First-principles data

porous low-k organosilicate glass (SiCOH) with two methyl groups per three Si atoms (simulated as Si27C18O45H54), one Cl2 molecule
functional: PBE0-D3(BJ) on r²SCAN+rVV10 geometries
remark: not checked against measurements; the glass is a bond-switching model; for the intact gas, which may also react with the glass; in some cells what the saddle joins is unconfirmed, or one of the path's saddles is unconfirmed, so the barrier may be too low, or the top is approximate, as no saddle converged, or a lower path may be missing, or the barrier is only a lower bound for its path
activation energy for permeation, from the gas phase to the top of the easiest path through the glass (median of 5 cells): -0.26 eV
median diffusion barrier over 5 cells (highest point on the lowest-barrier path through the glass, relative to the lowest-energy site): 0.17 eV

amorphous ZrO2 network, one H2 molecule
functional: rev-vdW-DF2 on r²SCAN+rVV10 geometries
remark: not checked against measurements; a learned potential made the glass; for the intact gas, which may also react with the glass; in some cells the gas reacts beyond the saddle, or a lower path may be missing
activation energy for permeation, from the gas phase to the top of the easiest path through the glass (median of 5 cells): 2.02 eV
median diffusion barrier over 5 cells (highest point on the lowest-barrier path through the glass, relative to the lowest-energy site): 1.71 eV